Simulation summary

DFT (PBEsol) predicts that Cd2TiSnO6 (space group R3, No. 146) (biaxially strained by -1% in the (0001) plane) has a relative change in the (0001) interplanar spacing of 1.110 %.
rev-vdW-DF2 predicts that HfMoS2Te2 (space group P3m1) (-0.8% biaxial strain in the (0001) plane) has a relative change in the (0001) interplanar spacing of 0.581 %.
DFT (PBE) predicts that SnGe9Si6 (space group P3m1, No. 156) (biaxially strained by +1.2% in the (0001) plane) has a relative change in the (0001) interplanar spacing of -0.378 %.
PBE+D3(BJ) gives W4S3Se5 (space group P3m1, No. 156) (biaxially strained by +1% in the (0001) plane) a relative change in the (0001) interplanar spacing of -0.351 %.
DFT (PBEsol) gives Ti3NbN4 (space group R-3m, No. 166) (biaxially strained by +4.5% in the (0001) plane) a relative change in the (0001) interplanar spacing of -3.622 %.
DFT (PBEsol) gives NiZn5O6 (space group P3m1, No. 156) (biaxially strained by -2% in the (0001) plane) a relative change in the (0001) interplanar spacing of 2.310 %.
DFT (PBE) gives Al7As4Sb3 (space group R3m, No. 160) (biaxially strained by +0.5% in the (0001) plane) a relative change in the (0001) interplanar spacing of -0.250 %.
DFT (PBEsol) predicts that CaSnPbCl6 (space group P312, No. 149) (biaxially strained by +2.4% in the (0001) plane) has a relative change in the (0001) interplanar spacing of -3.967 %.
DFT (PBEsol) predicts that 4H-germanium (space group P63/mmc, No. 194) (biaxially strained by -1% in the (0001) plane) has a relative change in the (0001) interplanar spacing of 0.413 %.
PBE+D3(BJ) predicts that In2Ga2S3Se (space group P3m1, No. 156) (biaxially strained by +1% in the (0001) plane) has a relative change in the (0001) interplanar spacing of -0.582 %.
DFT (PBEsol) predicts that Chevrel-phase Mo6PbS8 (biaxially strained by +2.4% in the (0001) plane) has a relative change in the (0001) interplanar spacing of -1.065 %.
DFT (PBEsol) gives Na6PBi (space group R-3m, No. 166) (biaxially strained by +1.2% in the (0001) plane) a relative change in the (0001) interplanar spacing of -0.164 %.
PBE+D3(BJ) predicts that MoSSe (space group P-6m2, No. 187) (biaxially strained by +1.2% in the (0001) plane) has a relative change in the (0001) interplanar spacing of -0.437 %.
DFT (PBEsol) gives In4P3As (space group R3m, No. 160) (biaxially strained by +1% in the (0001) plane) a relative change in the (0001) interplanar spacing of -0.596 %.
DFT-LDA predicts that Mg2ZnO3 (space group P3m1, No. 156) (biaxially strained by -1.6% in the (0001) plane) has a relative change in the (0001) interplanar spacing of 1.921 %.
DFT (PBEsol) predicts that Li2VBiO6 (space group R3, No. 146) (biaxially strained by -1% in the (0001) plane) has a relative change in the (0001) interplanar spacing of 0.374 %.